formula  space group  system  method  remark  result
rhombohedral intermetallic RhPt₂Al₄  R-3m  -  PET-OMat-S (machine-learned potential)  -  lowest q = 0 optical phonon frequency ν_opt (minus sign if imaginary) 87.26 1/cm
cubic niobium aluminum carbide (Nb₃Al₂C)  P4₁32  substitutional Zn on the Al site, 1 of 8 replaced  PET-OMAD-S (machine-learned potential)  -  energy of substitution 0.33 eV
monoclinic MoTaS₂Se₂  P2/m  2D sheet, 1 layer thick  EV93  doubtful  WF 5.45 eV
palmierite-type barium orthovanadate  -  substitutional Rb on the Ba site (6-fold site), 1 of 6 replaced  vdW-DF-C09  doubtful: it includes the strain energy of another functional's geometry  energy of substitution 5.23 eV
orthorhombic intermetallic Mn₃Pt₂Ni₅  Pmmm  (110)-oriented surface, 4.2 Å thick film  HSE06  doubtful: the k-mesh, or the interpolation on it, may be too coarse  WF 4.36 eV
rhombohedral intermetallic Hf₂IrAl₃  R-3m  neutral antisite Al on the Hf sublattice, 24-site supercell  r2SCAN  -  avg. 1NN radial relaxation around the defect (+ outward, − inward) -0.016 Å; largest displacement of a host atom 0.168 Å
hexagonal Ti₄C₃S  P6₃/mmc  substitutional N on the C site (site 2 of 2), dopant: N, 5.56%  PBEsol  -  DOS within ~0.4 eV of E_F 0.302 states/eV per atom
trigonal TiSi₄TaC₆  P3m1  -  LDA  -  DOS within ~0.4 eV of E_F 0.178 states/eV per atom
trigonal cesium lithium chromium bromide (Cs₂LiCrBr₆)  P-3m1  (10-10)-oriented surface, 6.4 Å thick film  r2SCAN  -  EA 3.64 eV
C40 chromium disilicide  -  substitutional Pd on the Si site, 1 of 18 replaced  r2SCAN  -  energy of substitution 1.56 eV
tetragonal lithium yttrium sulfide (LiYS₂)  I4₁/amd  neutral antisite Y on the Li sublattice, 32-site supercell  r2SCAN  doubtful: the moment doesn't fit the electron count, so bands are partly filled on this k-mesh  net μ_spin per cell 1.037 Bohr magnetons; largest local spin magnetic moment μ_spin 0.111 Bohr magnetons
monoclinic YKSiS₄  P2₁  substitutional Zr on the Y site, 1 of 4 replaced  SOGGA11-X  doubtful  calculated maximum bandgap in the neighbourhood of the Fermi energy 3.353 eV
trigonal MgRbSbBr₆  P312  -  HSEsol  -  calculated lowest direct band-gap energy E_dir 3.786 eV
tetragonal AgBa₂SbO₆  I4/m  (100)-oriented surface, 5.6 Å thick film  HSE03  -  IP 6.16 eV
cubic BiRb₆AsS₈  P-43m  -  DD-PBE0  -  calculated band-gap energy 3.19 eV
tetragonal CZTS  I-42m  substitutional W on the Sn site, 1 of 5 replaced  r2SCAN  -  energy of substitution 1.02 eV